HSE predicts that Ti on the Zr site (site 3 of 3) in Zr10Ga6C [P-31m, no. 162] (5% Ti doping) has a density of states within about 0.4 eV of the Fermi level of 0.565 states/eV per atom.
HSE predicts that Sb substituting for Sn (site 2 of 2) in CaPd12Sn3 [P4/mmm] (1 in 6) has a density of states within about 0.4 eV of the Fermi level of 0.237 states/eV per atom.
r²SCAN+SOC gives Sb on the Si site (9-fold site) in La5Si3O [Fmmm, no. 69] (1 out of 12) a density of states within about 0.4 eV of the Fermi level of 0.775 states/eV per atom.
MS-B86bl predicts that an Ag substitutional in iridium (3.7% Ag doping) has a density of states within about 0.4 eV of the Fermi level of 0.939 states/eV per atom.
r²SCAN gives La4AsTe3 [R-3m, no. 166] a density of states within about 0.4 eV of the Fermi level of 0.552 states/eV per atom.
r²SCAN predicts that As substituting for Si (next to 4 Mo, 2 Si and 4 Ti) in Ti4Mo2Si5 [C2/c] (1 in 20) has a density of states within about 0.4 eV of the Fermi level of 0.465 states/eV per atom.
HSE predicts that a neutral Ge vacancy (site 1 of 3) in Sn7Ge3Si4 [P1, no. 1] (42-atom host supercell) (remark: doubtful: a label or description may not fit the structure that was computed) has a density of states within about 0.4 eV of the Fermi level of 0.181 states/eV per atom.
HSE predicts that a neutral Ga vacancy in NbV2Ga2 [C2/m, no. 12] (30-atom host supercell) has a density of states within about 0.4 eV of the Fermi level of 0.482 states/eV per atom.
r²SCAN+SOC predicts that neutral N at an interstitial site in CaCu4In [F-43m, no. 216] (24-atom host supercell) has a density of states within about 0.4 eV of the Fermi level of 0.375 states/eV per atom.
HSE gives pentatitanium trisilicide [I4/mcm, no. 140] a density of states within about 0.4 eV of the Fermi level of 0.734 states/eV per atom.
HSE03 predicts that Nb on the Hf site in CaY2HfP4 [P2/m, no. 10] (1 out of 4) has a density of states within about 0.4 eV of the Fermi level of 0.138 states/eV per atom.
r²SCAN+rVV10 gives rutile-type iridium oxide a density of states within about 0.4 eV of the Fermi level of 0.463 states/eV per atom.
AM05 predicts that ZrTi3Ge2 [Fmm2] has a density of states within about 0.4 eV of the Fermi level of 0.714 states/eV per atom.
LDA predicts that Ge substituting for Si in Sc2Co3Si [P63/mmc] (1 in 6) has a density of states within about 0.4 eV of the Fermi level of 1.010 states/eV per atom.
r²SCAN gives Pd on the Ti site in α-TiAu (1 out of 16) a density of states within about 0.4 eV of the Fermi level of 0.652 states/eV per atom.
GGA-PBEsol gives a neutral Hf-on-vanadium antisite defect in ordered Hf0.5Zr0.5V2 [F-43m, no. 216] (24-atom host supercell) a density of states within about 0.4 eV of the Fermi level of 1.707 states/eV per atom.
r²SCAN gives MnCo2PdNi4 [P-4m2, no. 115] a density of states within about 0.4 eV of the Fermi level of 0.880 states/eV per atom, a spin polarisation near the Fermi level of -64.15 % and a largest spin moment on one atom of 3.517 μB.
GGA-PBEsol gives a neutral Ti-on-Sc antisite defect in ScTi2VO6 [R3, no. 146] (40-atom host supercell) a density of states within about 0.4 eV of the Fermi level of 0.456 states/eV per atom, a spin polarisation near the Fermi level of -6.54 %, a net spin moment of the cell of 6.942 μB and a largest spin moment on one atom of 1.706 μB.
vdW-DF2 gives Al on the Zn site in Rh2NiZn4 [I4/mmm, no. 139] (1 out of 16) a density of states within about 0.4 eV of the Fermi level of 0.255 states/eV per atom.
GGA-PBEsol gives Zn on the Al site (next to 3 Al, 1 Hf and 12 Mn) in HfMn8Al3 [P3m1, no. 156] (1 out of 9) a density of states within about 0.4 eV of the Fermi level of 1.050 states/eV per atom, a spin polarisation near the Fermi level of 2.00 %, a net spin moment of the cell of 1.761 μB and a largest spin moment on one atom of 0.827 μB.
WC predicts that a neutral Pt vacancy in TiPtAl [P6_3/mmc, no. 194] (36-atom host supercell) has a density of states within about 0.4 eV of the Fermi level of 0.768 states/eV per atom.
HISS predicts that a neutral Cu vacancy in Mo5CuAl2 [P-4m2, no. 115] (32-atom host supercell) has a density of states within about 0.4 eV of the Fermi level of 0.387 states/eV per atom.
r²SCAN gives Mo on the Ru site (next to 4 Al and 4 Ti) in Ti2Ru3IrAl2 [P4/mmm, no. 123] (1 out of 12) a density of states within about 0.4 eV of the Fermi level of 0.450 states/eV per atom.
r²SCAN+SOC gives Rh6Zn5B [Immm] a density of states within about 0.4 eV of the Fermi level of 0.617 states/eV per atom.